Computed values

Compound	Symmetry	Case	Theory	Remark	Result	experiment
4H-silicon carbide	#186	Se-on-Si substitution (Se_{Si}) (site 2 of 2), 1 in 16	LDA	-	calculated widest gap near the Fermi level 0.681 eV; calculated gap between filled and empty levels 0.000 eV	undoped SiC (4H, P63mc): band gap = 3.25 eV (298 K)
Mg₁₀LaPd₂	#2	neutral antisite Mg on the Pd sublattice (Mg_{Pd}), 26-atom cell, from the pure elements	PBEsol	doubtful: it relaxed to a cell whose proportions differ from the given one's by over 8%	formation energy 1.39 eV	-
ScCuGe	#157	Sn-on-Ge substitution (Sn_{Ge}) (next to 3 Cu and 6 Sc), 1 in 9	PET-OMat-S (machine-learned potential)	-	substitution energy 0.85 eV	-
orthorhombic tungsten phosphide	-	In-on-W substitution (In_{W}), 1 in 16	r2SCAN+rVV10	-	density of states within about 0.4 eV of the Fermi level 0.438 states/eV per atom	-
Mn5Si3-type Zr5Si3	P63/mcm	Cr substituting for Zr (8-fold site), 5% Cr	OFR2	-	density of states within about 0.4 eV of the Fermi level 0.557 states/eV per atom	-
Sr₂Pd₄Zn₅	#69	neutral vacant Zn site (Va_{Zn}) (site 3 of 3), 33-atom cell	r2SCAN	-	density of states within about 0.4 eV of the Fermi level 0.306 states/eV per atom	-
In₃Al₃As₄Sb₂	#8	neutral Sb self-interstitial (Sbᵢ), 36-atom cell	r2SCAN	-	calculated widest gap near the Fermi level 0.349 eV; calculated gap between filled and empty levels 0.000 eV	-
CaAuBi(110) surface	#216	19.4 Å film	PBEsol	-	surface energy 0.75 J/m2	-
IrPtSi	#216	-	PET-OMAD-S (machine-learned potential)	-	longitudinal speed of sound in a polycrystal 4.804 km/s; transverse speed of sound in a polycrystal 2.369 km/s; elastic Debye temperature 323.0 K	-
Ti4Rh5Cu	P4/mmm	neutral Cu vacancy, 40-atom cell, from the pure elements	r2SCAN	-	formation energy 0.97 eV	-
NbPdGe	P-62m	neutral Ge-on-Pd antisite, 27-atom cell, from the pure elements	HSE06	doubtful: it includes the strain energy of another functional's geometry	formation energy 1.59 eV	-
SrPS₄	#2	-	HSE12	-	mean electron effective mass 0.84 m_e	-